DFT results

r2SCAN predicts that an In atom (bonded to 6 O; 3.74 Å from the defect) at interstitial H (charge -1; as H on metal; nearest metals Ga at 1.7 Å, Zn at 1.8 Å, Ga at 2.9 Å, Zn at 2.9 Å and Ga at 3.2 Å) in amorphous InGaZnO4 (remark: not checked against measurements; a learned potential made the glass; usually not the lowest form at this charge; without the cell's charged background, about 0.2 eV higher per unit of positive charge; with the core hole its sign may differ) has an In 1s XPS binding energy shift (initial-state approximation) referenced to the mean of all In sites in the defect-free film of 0.04 eV and an initial-state In 1s core-level binding energy shift relative to the same atom in the defect-free structure of 0.03 eV.